rVV10 gives an atomically thin sheet of ReOF2 in C2/m (1L) a calculated energy band gap of 0.00 eV. TPSS predicts that Ta3Ni in Pm-3n has a calculated energy band gap of 0.00 eV. HSE12 predicts that Li4Al3GaSe8 in I-4m2 has a calculated energy band gap of 2.97 eV. r2SCAN gives the (100) face of Ti5IrGa2 in I4/mmm (4.5 Å thick) a calculated energy band gap of 0.00 eV. HSE03 predicts that the (100) face of Zr3FeCu in C2/m (7.8 Å thick) has a calculated energy band gap of 0.00 eV. PBEsol+DMFT gives Ti3Ir2Zn3 in P-62m a calculated energy band gap of 0.00 eV. HSEsol predicts that MnCoS2 in P-4m2 has a calculated energy band gap of 0.00 eV. vdW-DF3-opt2 gives Nb5In2 in C2/m a calculated energy band gap of 0.00 eV. HSEsol predicts that SrRuGa in P4/nmm has a calculated energy band gap of 0.00 eV. r2SCAN+rVV10 predicts that the (11-20) surface of Rh3Co4 in R-3m (3.9 Å film) has a calculated energy band gap of 0.00 eV. HSE06 predicts that the (110) face of TaRuAu in I4mm (9.3 Å thick) has a calculated energy band gap of 0.00 eV. HISS predicts that the (10-10) face of Na3Ba3PBi2 in P-62m (21.7 Å thick) has a calculated energy band gap of 0.90 eV. r2SCAN gives AgBrCl in Cm a calculated energy band gap of 0.00 eV. HISS predicts that the (001) face of Sc3Te2Se2 in C2/m (13.6 Å thick) has a calculated energy band gap of 0.00 eV. HSE06 predicts that the (100) face of Li2RuSnO6 in Pnn2 (7.4 Å thick) has a calculated energy band gap of 0.00 eV. r2SCAN gives La2PtPdAs2 in P-6m2 a calculated energy band gap of 0.00 eV. PBEsol+DMFT predicts that the (11-20) surface of Cr2GaN in R3m (8.5 Å film) has a calculated energy band gap of 0.00 eV. r2SCAN predicts that the (100) surface of ScRuNiSi2 in I-4m2 (9.6 Å film) has a calculated energy band gap of 0.00 eV. HSE06+D3 predicts that Li2PtBr6 in P-31m has a calculated energy band gap of 2.89 eV. r2SCAN+D3(BJ) gives Sb4SeS2Te3 in Cm a calculated energy band gap of 0.47 eV. PBEsol gives TaNbMoCr in F-43m a calculated energy band gap of 0.00 eV. r2SCAN predicts that ordered Si0.5Ge0.5 in P-6m2 has a calculated energy band gap of 0.55 eV. In the lab, Si0.5Ge0.5 (alloy, amorphous) shows an optical gap of 1.43 eV (film, hydrogenated a-Si,Ge:H, about 50 at.% Ge, magnetron sputtered, Tauc plot). HSE06 gives the (11-20) face of MoAlN2 in P3m1 (9.0 Å thick) a calculated energy band gap of 0.00 eV. HSE06 predicts that the (110) face of CoAu5 in P4/mmm (8.1 Å thick) has a calculated energy band gap of 0.00 eV. HISS gives BaMg2Au in R3m a calculated energy band gap of 0.00 eV. HSE06+D3(BJ) predicts that ordered Cd0.5Hg0.5Te in P21/c has a calculated energy band gap of 1.23 eV. HSEsol+SOC gives Y4CSb2 in Fmmm a calculated energy band gap of 0.00 eV. LDA predicts that IrRh2Al4 in Cmmm has a calculated energy band gap of 0.00 eV. HSE06 gives the (110) face of L21 VNi2Al (6.1 Å thick) a calculated energy band gap of 0.00 eV. When bulk VNi2Al (Heusler, Fm-3m) is measured, the band gap is 0 eV (a metal, no gap). r2SCAN predicts that a film with its surfaces parallel to the (110) planes of ThAu2In (thickness ~12 Å, Pd replacing the outermost Au atoms) has a calculated energy band gap of 0.00 eV. r2SCAN+SOC predicts that DyNiIn2 in Cmcm has a calculated energy band gap of 0.00 eV. HSE06 gives the (110) face of MgIrRhAl in F-43m (4.3 Å thick) a calculated energy band gap of 0.00 eV.